Computed values

* alpha-gallium nitride, defect pair of a nitrogen-site vacancy and a scandium atom occupying a gallium lattice site, charge +2, spin 1/2, about Cs symmetry, nucleus: Ga with 4 N at 1.92 to 1.98 Å, 6.35 Å from the atom with the most spin, mean of 2 alike: r²SCAN on HSE06 geometries e²qQ/h for ⁶⁹Ga 13.0 MHz, spin-up minus spin-down electron count in the atom's Voronoi cell 0.004 electrons